First-principles data

| Compound | Case | Theory | Remark | Kinetic energy of the departing fragment along the normal (at 14.8 fs) [eV] | Kinetic energy of the departing fragment along the normal (at 31.3 fs) [eV] | Kinetic energy of the departing fragment along the normal (at 50.8 fs) [eV] | Kinetic energy of the departing fragment along the normal (at 73.3 fs) [eV] | Kinetic energy of the departing fragment along the normal (at 103.3 fs) [eV] | Kinetic energy of the departing fragment along the normal (at 145.3 fs) [eV] |
|---|---|---|---|---|---|---|---|---|---|
| hydroxylated monoclinic HfO2(001) with 7.6 bridging OH per nm² | recoil ejection of Hf from the surface, kick along the outward normal to the Hf atom, which has 6 Hf-O bonds to the surface and lies 1.70 Å below the highest atom, 1.06 nm² cell at 0 K, one trajectory after a recoil of 12.63 eV, the departing fragment being the kicked atoms with any ligands that hung on them, less any that have broken away | r²SCAN molecular dynamics | may be off, as the trajectory didn't conserve energy well | 10.18 | 7.31 | 5.24 | 3.40 | 1.87 | 0.88 |